With r²SCAN, we obtain for La3Pd4Zn7 (space group C2/m) a shear modulus of 22 GPa and a Young's modulus of 62 GPa.
With r²SCAN, we obtain for AlSr2BaO4F (space group I4/mcm) a shear modulus of 61 GPa and a Young's modulus of 153 GPa.